DFT results

With DFT-LDA, we obtain for the hcp Ru (10-13)[1-210] symmetrical tilt grain boundary containing Co (occupying Ru lattice sites, 4.5 solutes per nm²) (remark: the functionals differ on the solute's moment) a cobalt solute magnetic moment of 0.41 μ_B.